Simulation summary

GeMg2O6Ti (space group No. 146), silicon dopant on a germanium site (Si(Ge)), sublattice concentration 1/4; r2SCAN meta-GGA; cell length a: 4.985 Å; unit cell dimension c: 13.73 Å; mean dopant-site bond length (CN = 6): 1.819 Å; change in cell volume per atom: -1.226 %
Ge4HfNi4Pd2V (space group No. 107); MS2 (remark: doubtful: it includes the strain energy of another functional's geometry); formation energy per atom: -0.42 eV atom⁻¹
Cs2Pb2Cl3IBr2 (space group Pmm2); r2SCAN meta-GGA; volume per atom: 40.7 A^3/atom
NdRh2Si2(100) surface (space group No. 139), 4.1 Å slab; GGA-PBEsol; E_vac − E_F: 4.19 eV